First-principles data

ωB97X-D3(BJ) predicts that an intermediate in the gas-phase ligand-exchange reaction ReF$_{6}$ + AlH(CH$_{3}$)$_{2}$ → ReHF$_{5}$ + Al(CH$_{3}$)$_{2}$F (doublet, with both the old and the new bonds) has a r(Re–F) of the scissile bond of 2.14 Å, a Mayer bond index of the Re-F bond that the reaction cleaves of 0.39, a r(Al–H) of the scissile bond of 1.86 Å, a Mayer bond index of the Al-H bond that the reaction cleaves of 0.20, a Re–H separation for the bond created by the reaction of 1.70 Å and a rhenium-hydrogen bond order from Mayer analysis for the bond that the reaction forms of 0.73.